First-principles data

Compound; Symmetry; Theory; Formation energy [eV per atom]
Ni5Cu3In4; P3m1; DFT-r2SCAN; -0.03
monoclinic Cu4Ge2Se3S3; Pm; PET-OMAD-S (machine-learned potential); -0.18